Calculated properties

crystal, space group, case, method, remark, surface energy [J/m2]
triclinic hafnium titanate (HfTiO₄), "P1̄, triclinic", (001) slab, r2SCAN meta-GGA, -, 0.95
ZnGa4P4S, R3m, (11-26) surface, r2SCAN meta-GGA, may be polar, 1.14
La2MnTiO6, P21/c, (111) surface, r2SCAN meta-GGA, -, 1.07
tetragonal Ti₂CuGa, "P4/mmm, tetragonal", (100) slab, r2SCAN meta-GGA, -, 1.80
ScNbRu2, Fm-3m, (331) surface, r2SCAN meta-GGA, -, 2.62
tetragonal Sc₂PdAl₈, "P4/mmm, tetragonal", (100) slab, DFT-LDA, -, 1.55
L12 ScPd₃, -, (111) slab, r2SCAN meta-GGA, -, 1.64
rhombohedral SrSc₂O, "R3̄m, rhombohedral", (112̄0) slab, r2SCAN meta-GGA, -, 0.45